Computed values

Q: What does DFT-r2SCAN give for Ti at the Σ5 (210)[001] symmetric tilt grain boundary of Ir (fcc) (occupying Ir lattice sites, 6.05 solutes per nm²)?
A: The shortest Ti–Ir interatomic distance is 2.56 Å, the Q_Bader of solute Ti is 1.61 e and the increase in normal expansion over the pure, solute-free grain boundary is -0.02 Å.